First-principles data

GeMoZr (space group P-62m) | r2SCAN | magnetization M: 0.26 μB/atom
Ge4MgS2 (space group R-3m), wavelength: 850, thickness: 1500, diameter: 30, bias: 3, gap: HSE06, bands: hse06 | AMSET (on HSE06's bands) | photodiode electron mobility μn: 1282.9 cm2/V·s | hole drift mobility in the photodiode: 554.0 cm2/V·s
AgPS4Zn (space group I-4), (123) face | r2SCAN+rVV10 | surface energy σ: 0.51 J/m2
Al4C5Zr2 (space group R-3m), (0001) face | r2SCAN+D4 | surface energy σ: 1.35 J/m2
Li2PdH3 (space group Cmmm) | r2SCAN | atomic volume: 7.8 Å³ per atom
As3Li3Mg2Zn (space group P3m1) | r2SCAN | magnetization M: 0.00 μB/atom
I3Sb2Tl (space group C2/m), (101) face | r2SCAN+rVV10 | surface energy σ: 0.16 J/m2
MoTc (space group Pm-3m) | r2SCAN | magnetization M: 0.00 μB/atom